r2SCAN+U predicts that monoclinic Co₇GeF₁₆ [Pm, no. 6] has a calculated band gap with SOC of 3.16 eV.
HSE06 gives cubic SnPb₇Te₈ [Fm3̄m, no. 225] a calculated band gap with SOC of 0.00 eV.
HSE06 gives tetragonal Al₈GaIn₇As₁₆ [P4̄, no. 81] a calculated band gap with SOC of 1.48 eV.
r2SCANh gives tetragonal Ga₆CdMg₁₆PbAg₈S₃₂ [P4̄2m, no. 111] a calculated band gap with SOC of 1.65 eV, a density ρ of 3.47 g/cm³ and a signed distance to the hull of all other phases (positive above) of 36 meV atom⁻¹.
HSE06 gives rhombohedral Mg₃Ag₄TeO₈ [R3̄m, no. 166] a calculated band gap with SOC of 1.68 eV.
HSE06 predicts that monoclinic Mg₆Ca₁₅Sb₄As₂S₁₂ [C2/m, no. 12] has a calculated band gap with SOC of 1.28 eV.
HSE06 predicts that trigonal Tl₂₃GaP₁₂O₄₂ [P31m, no. 157] has a calculated band gap with SOC of 2.54 eV.
HSE06 gives Sr3CdSn12O16 [P3] a calculated band gap with SOC of 2.41 eV, a density ρ of 5.65 g/cm³ and a signed distance to the hull of all other phases (positive above) of 93 meV atom⁻¹.